the gas-phase dissociative ionization e⁻ + P(SiMe3)Cl2 → P(SiMe3)Cl + Cl⁺ + 2 e⁻ by PBE0-D3(BJ)//ωB97X-D3(BJ) (remark: not checked against measurements) => thermochemical threshold E<sub>th</sub>(0 K) 16.34 eV
the gas-phase dissociative electron attachment e⁻ + GaBr3(NCMe) → GaBr3⁻ + MeCN, NCMe: acetonitrile by CCSD(T)//ωB97X-D3(BJ) (remark: not checked against measurements) => thermochemical threshold E<sub>th</sub>(0 K) -1.14 eV
gas-phase dissociative ionization e⁻ + SbCl2(OiPr) → SbCl2 + OiPr⁺ (rearranged) + 2 e⁻ by CCSD(T)//ωB97X-D3(BJ) (remark: not checked against measurements) => thermochemical threshold E<sub>th</sub>(0 K) 9.00 eV
gas-phase dissociative electron attachment e⁻ + In(NH2)(NHtBu)2 → In(NH2)(NHtBu)⁻ + NHtBu by r²SCAN-D4//ωB97X-D3(BJ) (remark: not checked against measurements) => thermochemical threshold E<sub>th</sub>(0 K) 0.69 eV
gas-phase dipolar dissociation e⁻ + Nb(SiH<sub>3</sub>)Cl<sub>4</sub> → NbCl<sub>4</sub>⁻ + SiH<sub>3</sub>⁺ + e⁻ by CCSD(T)//ωB97X-D3(BJ) (remark: not checked against measurements; a large triples correction) => thermochemical threshold E<sub>th</sub>(0 K) 6.97 eV
gas-phase ion-pair formation e⁻ + Nb(O)HEt2 → NbHEt2⁺ + O⁻ + e⁻ by PBE0-D3(BJ)//ωB97X-D3(BJ) (remark: not checked against measurements) => thermochemical threshold E<sub>th</sub>(0 K) 12.37 eV
gas-phase dissociative ionization e⁻ + Mo(EtCp)H2 → MoH2 + EtCp⁺ + 2 e⁻ by CCSD(T)//ωB97X-D3(BJ) (remark: not checked against measurements; a ground state's spin is unsure) => thermochemical threshold E<sub>th</sub>(0 K) 11.63 eV
gas-phase ion-pair formation e⁻ + As(NMe2)2 → As(NMe2)⁻ + NMe2⁺ (rearranged) + e⁻ by B2GP-PLYP-D3(BJ)//ωB97X-D3(BJ) (remark: not checked against measurements) => thermochemical threshold E<sub>th</sub>(0 K) 7.30 eV
gas-phase dissociative electron attachment e⁻ + YH(OEt)2 → Y(OEt)2 + H⁻ by CCSD(T)//ωB97X-D3(BJ) (remark: not checked against measurements) => thermochemical threshold E<sub>th</sub>(0 K) 2.20 eV
gas-phase dissociative electron attachment e⁻ + Zr(SiMe3)(OMe)3 → Zr(SiMe3)(OMe)2 + OCH3⁻ by PBE0-D3(BJ)//ωB97X-D3(BJ) (remark: not checked against measurements) => thermochemical threshold E<sub>th</sub>(0 K) 3.64 eV
gas-phase dissociative ionization e⁻ + W(CO)5(NMe3) → W(CO)5⁺ + NMe3 + 2 e⁻ by PBE0-D3(BJ)//ωB97X-D3(BJ) (remark: not checked against measurements) => thermochemical threshold E<sub>th</sub>(0 K) 9.88 eV
gas-phase dissociative ionization e⁻ + Sc(NH2)(OEt)2 → Sc(OEt)2⁺ + NH2 + 2 e⁻ by CCSD(T)//ωB97X-D3(BJ) (remark: not checked against measurements) => thermochemical threshold E<sub>th</sub>(0 K) 9.94 eV
gas-phase dissociative ionization e⁻ + La(vinyl)3 → La(vinyl)2 + C2H3⁺ + 2 e⁻ by CCSD(T)//ωB97X-D3(BJ) (remark: not checked against measurements) => thermochemical threshold E<sub>th</sub>(0 K) 11.96 eV
gas-phase dissociative electron attachment e⁻ + ScCl2(OiPr) → ScCl2⁻ + OiPr by CCSD(T)//ωB97X-D3(BJ) (remark: not checked against measurements; spin-contaminated) => thermochemical threshold E<sub>th</sub>(0 K) 3.87 eV
the gas-phase dissociative electron attachment e⁻ + V(NtBu)I3 → V(NtBu)I2⁻ + I by PBE0-D3(BJ)//ωB97X-D3(BJ) (remark: not checked against measurements; the double hybrid and the other functionals disagree) => thermochemical threshold E<sub>th</sub>(0 K) -0.40 eV
the gas-phase dissociative electron attachment e⁻ + Co(CO)(NO)(py) → Co(CO)(py) + NO⁻, py: pyridine by PBE0-D3(BJ)//ωB97X-D3(BJ) (remark: not checked against measurements) => thermochemical threshold E<sub>th</sub>(0 K) 1.61 eV